Compound & Case & Theory & Remark & Desorption energy of the gaseous by-product [eV] \\
\hline
a-SiO$_{2}$ (4.1 OH/nm²) & reaction O-H* + Mn(EtCp)2 → O-Mn(EtCp)* + EtCpH (Mn(EtCp)2 = bis(ethylcyclopentadienyl)manganese), in-plane cell area 1.45 nm² & HSE06-D3(BJ)//r2SCAN+rVV10 & not checked against measurements; one patch of a glass that a learned potential made; the slab has a lower form & 1.31 \\
2×1 reconstruction of Si(100) with one NH$_{2}$ and one H coadsorbed on each dimer and NH$_{2}$ at the same end of every dimer in a row & reaction N-H* + MoCl5 → N-MoCl4* + HCl, in-plane cell area 1.18 nm² & HSE06-D3(BJ)//r2SCAN+rVV10 & not checked against measurements; its electronic state is in doubt; other bonds change too; the adsorbed by-product has given its proton to another atom & 1.54 \\
a-TiO$_{2}$ (4.1 OH/nm²) & reaction Mo(C6H6)2 → Mo(C6H6)* + C6H6, in-plane cell area 1.46 nm² & HSE06-D3(BJ)//r2SCAN+rVV10 & not checked against measurements; its electronic state is in doubt; one patch of a glass that a learned potential made & 0.73 \\
clean amorphous Al$_{2}$O$_{3}$ & reaction Ru(PhEt)(Et-chd) → Ru(PhEt)* + Et-chd (Ru(PhEt)(Et-chd) = (1-ethyl-1,4-cyclohexadiene)(ethylbenzene)ruthenium), in-plane cell area 1.11 nm² & r2SCAN+rVV10 & one patch of a glass that a learned potential made & 0.93 \\